## ordered AgIn0.5Al0.5Te2 in No. 82
HSE06 hybrid DFT results
calculated band gap: 1.52 eV

## Rb2PbP2S6 in R-3m
r2SCAN+rVV10 results
hole mass (in the ab plane): 0.31 m_e
hole mass (along c): 0.10 m_e